| Crystal | Space group | Case | Theory | Result |
|---|---|---|---|---|
| AlB$_3$P$_4$ | R3m | S-on-P substitution (S$_{\mathrm{P}}$) (site 3 of 4), 1/16 substitution | r2SCAN+D3(BJ) | calculated gap between the highest occupied and lowest unoccupied levels 0.000 eV |
| Sn$_2$Ge$_3$Si$_3$ | Amm2 | Pb-on-Sn substitution (Pb$_{\mathrm{Sn}}$), 1/8 substitution | r2SCAN+rVV10+SOC | calculated gap between the highest occupied and lowest unoccupied levels 0.066 eV |
| CuMn2InSe4 | I-42m | neutral O interstitial, 32-atom cell | optPBE-vdW | calculated gap between the highest occupied and lowest unoccupied levels 0.021 eV |
| LaTaO$_4$ (lanthanum orthotantalate) | Cmc2$_1$ | Rh-on-Ta substitution (Rh$_{\mathrm{Ta}}$), 25% Rh doping | mTASK | calculated gap between the highest occupied and lowest unoccupied levels 0.787 eV |
| wolframite-type InVO4 | P2/c | Ru substituting for In, 1 in 8 | CAM-B3LYP | calculated gap between the highest occupied and lowest unoccupied levels 5.271 eV; cell spin magnetic moment 1 Bohr magnetons; largest local spin magnetic moment μ$_{spin}$ 0.731 Bohr magnetons |
| C40 CrSi2 | P6222 | Nb substituting for Si, 1 in 18 | SCAN+rVV10 | calculated gap between the highest occupied and lowest unoccupied levels 0.000 eV |
| CoK$_5$SeO$_2$ | P4/mmm | - | HSE06 | calculated gap between the highest occupied and lowest unoccupied levels 2.186 eV; largest local spin magnetic moment μ$_{spin}$ 1.857 Bohr magnetons |
| SnMgSb | P1 | neutral Mg monovacancy (V$_{\mathrm{Mg}}$) (site 1 of 2), 24-atom supercell | r2SCAN | calculated gap between the highest occupied and lowest unoccupied levels 0.000 eV |